{"formula": "tantalum nitride", "sg": "P-6m2", "case": "freestanding 0.72-nm-thick (0001)-oriented thin film, 5 atomic layers, Ta-terminated on both sides, ordered H adlayer of 6.7 atoms/nm² on the top surface, T = 300 K, transport along [11-20]", "xc": "PBEsol on rescaled r2SCAN geometries", "remark": "not checked against measurements; functionals differ widely on its moments", "ballistic Landauer conductance per width [G₀/nm]": 4.66, "G_ballistic/A [×10¹⁵ S/m²]": 0.503, "specific ballistic conductance (G/A) divided by its bulk value": 10.8, "(σ/τ)/(σ/τ)_bulk at equal constant τ": 9.62, "fraction of the adsorbate-free film's ballistic conductance along the same lattice direction": 0.566}
{"formula": "wurtzite AlN with Sr on 12.5% of the cation sites and Hf on 12.5% of the cation sites", "case": "stress-free, one quasi-random Al36Sr6Hf6N48 cell, single domain", "xc": "DFT (r2SCAN)", "remark": "the same calculation in r2SCAN+rVV10 missed its lab check", "d33 [pm/V]": 7.6, "d31 [pm/V]": -3.4, "d15 [pm/V]": -3.9, "effective d33,f of a film clamped by its substrate, along c [pm/V]": 4.88}
{"formula": "MoSi2", "sg": "I4/mmm", "case": "Si vacancy", "xc": "PBEsol + transition-state theory with r2SCAN vibrations", "remark": "the same calculation in r2SCAN missed its lab check on diffusion in compounds", "lg D of the migrating defect in the [001] direction (c axis), D in cm² s⁻¹, 300 °C": -11.9}
{"formula": "CC(O)CHC(CF2)O adsorbed on the Al/Cu-terminated (101) surface of θ-CuAl2", "xc": "RPBE//rev-vdW-DF2", "remark": "the same calculation in rev-vdW-DF2 missed its lab check", "formation energy relative to CH4(g), H2O(g), HF(g) and H2(g) [eV]": 10.01}